near-interface C dangling bond backed by three Si, SiO2 on the polar faces of 4H-SiC, model 4, interface 2 (SiO2 on the carbon face, (000-1), of 4H-SiC), 1.0 Å into the 4H-SiC
functional: HISS
remark: one site in one model; one charge is only metastable; the same calculation in HSE06 failed its lab check
Et − Ev (+1/0), 4H-SiC: -0.17 eV